Computed values

| Formula | Symmetry | expt. | Method | Calculated direct band gap [eV] |
|---|---|---|---|---|
| ZnTe | F-43m | band gap = 2.26 eV (298 K) | GGA-PBE | 1.072 |